[r2SCAN on r2SCAN+rVV10 geometries] hydroxyl-covered monoclinic HfO2(-111) with OH densities of 2.3 nm⁻² (terminal) and 2.3 nm⁻² (bridging), surface O atom (bonded to Hf, and to Sn of the adsorbate; accepting an H bond from O; level with the adsorbate-free surface's top heavy atom) beside the adsorbed product of the step O-H* + Sn(NMe2)4 → O-Sn(NMe2)3* + HNMe2, θ = 0.76 nm⁻² (remark: the product may have lower forms): Bader charge of O (ground state) = -1.27 e, Bader charge of O (with the core hole, counting its charge) = -0.77 e
[HISS] an O vacancy in amorphous In-Sn oxide (In:Sn = 5:1), Fermi level at the conduction band minimum, against ½O2 (remark: a learned potential made the glass; not checked against measurements; some of its traps are shallow in r2SCAN, and may ionise in a larger cell; at some sites another trap is over 1 eV lower): standard deviation over sites of the formation energy (charge 0) = 0.82 eV
[ωB97X-D3(BJ)] saddle point of the gas-phase protolysis reaction AlH(CH3)2 + (CH3)2NNH2 → AlH(CH3N(CH3)NH)(CH3) + CH4, singlet reaction channel: Al-C distance (breaking bond) = 2.16 Å, Al-C Mayer bond order (breaking bond) = 0.59, H-N distance (breaking bond) = 1.34 Å, H-N Mayer bond order (breaking bond) = 0.37, Al-N distance (forming bond) = 1.93 Å, Al-N Mayer bond order (forming bond) = 0.67
[DFT-LDA] Al0.67Sc0.33N in the sodium chloride structure with Si occupying 2.08% of the cation positions and C occupying 2.08% of the anion positions, no applied stress, one SQS realization with cell contents Al31Sc16SiCN47 (remark: not checked against measurements): lattice constant a = 4.177 Å
[ωB97X-D3(BJ)] isolated-molecule (gas-phase) reaction Ti(N(CH3)2)4 + HI → Ti(N(CH3)2)3I + HN(CH3)2: Ti-N distance (reacting bond in the first reactant) = 1.90 Å, Ti-N Mayer bond order (reacting bond in the first reactant) = 0.96, Hirshfeld charge on the Ti in the first reactant = 0.51 e, H-I distance (reacting bond in the second reactant) = 1.61 Å, H-I Mayer bond order (reacting bond in the second reactant) = 0.99
[rev-vdW-DF2] bare Ir(111), ordered monolayer of the phosphonic acid C7H9O3P (R-PO(OH)2 → RPO3H* + ½ H2, R = benzyl) (remark: this kind of calculation missed its lab check): packing density with the lowest energy per molecule (out of 3.93, 4.49 and 5.24) = 3.93 molecules/nm²
[HSE] V_O–NH complex near the o-HfO2(100)/a-SiO2 interface, 0.7 Å from interface 1, on the orthorhombic HfO2 side (remark: one site in one model): net spin moment (charge state +1) = 1 μB, largest Hirshfeld spin of one atom, on N (charge state +1) = 0.69 μB
[r2SCAN ΔSCF on r2SCAN+rVV10 geometries] bare Ni(111) surface, C atom (in CO; bonded to O, and to 3 Ni of the surface) of the adsorbed product of the step CoCp(CO)2 → Co(C5H5)(CO)* + CO*, θ = 1.20 nm⁻² (remark: not checked against measurements; the product may have lower forms): core-level C 1s binding-energy shift (relative to C bonded to O and Co in gaseous CoCp(CO)2, after adding the adsorbate-free surface's work function) = -2.62 eV, initial-state part of the C 1s shift (relative to C bonded to O and Co in gaseous CoCp(CO)2, after adding the adsorbate-free surface's work function) = 0.45 eV, final-state (screening) part of the C 1s shift (relative to C bonded to O and Co in gaseous CoCp(CO)2, after adding the adsorbate-free surface's work function) = -3.07 eV
[r²SCAN] tin-doped Ga2O3 in the α (R-3c) phase (Sn on 3.12% of Ga sites, 1.3×10²¹ Sn atoms per cm³), without spin-orbit coupling, periodic arrangement of neutral dopant atoms, undoped bulk r2SCAN cell dimensions (remark: the same calculation in HSE06 missed its lab check): Fermi level above the valence band edge = 4.696 eV, optical effective mass of the electrons = 0.445 m_e, unscreened plasma energy = 2.00 eV
[PBEsol at r2SCAN's lattice] rock-salt magnesium oxide, complex of interstitial hydrogen and a gallium substitutional on magnesium, q = 0, C3v: bond length H-Ga (at the defect) = 1.469 Å
[harmonic transition-state theory on optB88-vdW//rev-vdW-DF2] CH3CH2I* → CH2CH2I* + H* on Mo(110) precovered with 1.8 CH2CHCHCH2/nm², supercell area of 1.12 nm² (remark: the same calculation in rev-vdW-DF2 missed its lab check on clean surfaces' barriers; the layer has a lower arrangement that the search missed; any barrier to entering the layer is left out; the saddle is mainly another motion than the bond's breaking; further bonds break past the saddle): log10 of the reaction probability per collision from the gas (300 °C, if the layer doesn't block it) = 0.0
[r²SCAN] amorphous InZnO_x (In/Zn = 5/1), H atom (neighbours In at 1.80 Å (which has 4 O), In at 2.04 Å (5 O); nearest O at 2.51 and 2.78 Å) at an O vacancy holding two H (charge 0; as two H on metals; the missing O was bonded to 2 In and 1 Zn; nearest metals Zn at 2.0 Å, In at 2.2 Å, In at 2.5 Å, Zn at 2.7 Å and In at 3.5 Å) (remark: such values missed their lab check, which had only other elements; a learned potential made the glass; includes a lasting rearrangement of the glass): quadrupole coupling C_Q of ²H = 0.074 MHz, field-gradient asymmetry η = 0.05
[HSE] zinc-blende gallium arsenide (space group F-43m, no. 216), complex of a gallium vacancy and a tin substitutional on gallium, charge -1, spin 1/2, about C1 symmetry, nucleus: As with 4 Ga at 2.45 to 2.48 Å, 4.09 Å from the atom with the most spin (remark: probably depends on the cell's size; sensitive to the k-mesh; the isotropic part lacks core polarization; in a test radical the isotropic part was over 25% off the all-electron value): principal ⁷⁵As hyperfine value (smallest in size) = -0.12 MHz, principal ⁷⁵As hyperfine value (middle in size) = -0.98 MHz, principal ⁷⁵As hyperfine value (largest in size) = 54.4 MHz
[HSE] SiO2 on (1-100) GaN, Si atom (bonded to 4 O at 1.58 to 1.67 Å; 2.8 Å from the defect's centre; 1.8 Å into the amorphous SiO2 from the interface) at an N vacancy with added 2 H (charge +3; 0.3 Å into the amorphous SiO2 from the interface) in a stack (remark: one small model of the interface; atoms move off their sites; the passivant doesn't stay bonded at the defect; a lower structure may be missing): intrinsic-atomic-orbital (IAO) charge of Si (ground state) = 1.79 e
[r²SCAN] amorphous Ga2O3, O atom (bonded to 3 Ga; 2.62 Å from the defect) at an O vacancy (charge 0; the missing O was bonded to 3 Ga; nearest metals Ga at 1.4 Å, Ga at 1.8 Å, Ga at 2.2 Å, Ga at 2.8 Å and Ga at 3.0 Å) (remark: not checked against measurements; a learned potential made the glass; with the core hole its sign may differ): initial-state O 1s binding-energy shift (relative to its element's mean in the defect-free film) = 0.39 eV, initial-state O 1s binding-energy shift (relative to the same atom without the defect) = 0.09 eV
[r2SCAN+rVV10] clean GaN(10-10), surface Ga atom (bonded to 4 N, and to Al of the adsorbate; 1.1 Å below the adsorbate-free surface's top heavy atom) beside reacted AlCl3 (split into AlCl2 (on Ga and N) and Cl (on Ga)), θ = 1.01 nm⁻² (remark: other products may be lower): shortest bond length Ga-N = 1.87 Å, longest bond length Ga-N = 1.96 Å, bond length Ga-Al (to the adsorbate) = 2.50 Å